According to HISS, W at an interstitial site (W_i) in 4H-silicon carbide (N↑ − N↓ equivalent to 1 μB at q = +1 and 0 μB at q = 0) (remark: from an extrapolated curve; such barriers missed their lab check, and real ones can be far lower) has an E_b,p (classical, CC diagram, q = 0 before capture) of 2.36 eV.
According to HISS, a complex of a substitutional Au impurity and a substitutional In impurity (Au_Si–In_Si) in diamond cubic silicon [Fd-3m, no. 227] (N↑ − N↓ equivalent to 2 μB at q = 0 and 1 μB at q = -1) (remark: the spin is unsure; from an extrapolated curve; such barriers missed their lab check, and real ones can be far lower) has a classical electron capture barrier at charge 0 from the configuration coordinate diagram of 0.37 eV.
According to r2SCAN, Hg replacing Hf (Hg_Hf) in monoclinic hafnium oxide (total magnetic moment 1 μB for q = -3 and 0 μB for q = -4, metastable configuration at q = -3) (remark: one charge is never the lowest (negative U); it has rearranged away from the named sites; such barriers missed their lab check, and real ones can be far lower) has a classical electron capture barrier at charge -3 from the configuration coordinate diagram of 0.00 eV and an E_b (Marcus), electron capture, q = -3 of 0.01 eV.
At the DD-r2SCAN level, Ru replacing Ga (Ru_Ga) in wurtzite gallium nitride [P63mc, no. 186] (N↑ − N↓ equivalent to 0 μB at q = +1 and 1 μB at q = 0) (remark: from an extrapolated curve; such barriers missed their lab check, and real ones can be far lower) shows a classical electron capture barrier at charge +1 from the configuration coordinate diagram of 0.08 eV.